Calculated properties

* V2Cd2BaO8 (space group I41/acd): r2SCAN+U formation energy -2.35 eV atom⁻¹
* Ru3TaH (space group Pm-3m): r2SCAN meta-GGA formation energy -0.23 eV atom⁻¹
* Hf3Li4S8 (space group R-3m): r2SCAN+rVV10 formation energy -1.68 eV atom⁻¹
* WYN2 (space group P-1): r2SCAN meta-GGA formation energy -1.06 eV atom⁻¹
* NbCa2O4Br (space group Pbcm): r2SCAN meta-GGA formation energy -3.00 eV atom⁻¹
* Ag3HfTe4 (space group P-43m): r2SCAN meta-GGA formation energy -0.38 eV atom⁻¹
* NiBa3O4 (space group R-3c): HSEsol formation energy -2.35 eV atom⁻¹
* Sr4Ge2O (space group P21/m): r2SCAN meta-GGA formation energy -1.20 eV atom⁻¹
* Ni13Pr3B2 (space group P6/mmm): r2SCAN meta-GGA formation energy -0.32 eV atom⁻¹
* ZrMg2 (space group I4/mmm), non-spin-polarized: r2SCAN meta-GGA formation energy 0.01 eV atom⁻¹
* Pd8Sn2As (space group P4/mmm): DFT-LDA formation energy -0.52 eV atom⁻¹
* ordered Hf0.25Zr0.75 (space group P63/mmc): r2SCAN meta-GGA formation energy 0.01 eV atom⁻¹
* MgN2O6 (space group Pa-3): HSE06 hybrid DFT formation energy -0.87 eV atom⁻¹; vs measured: formation enthalpy = -188.77 kcal/mol (298 K)
* K16Na16PbO48Te15 (space group P3), non-spin-polarized: r2SCAN meta-GGA formation energy -1.56 eV atom⁻¹
* PtSrSi2 (space group Cmcm): r2SCAN+rVV10 formation energy -0.83 eV atom⁻¹
* Tl3Sc (space group Pm-3m): r2SCAN meta-GGA formation energy -0.12 eV atom⁻¹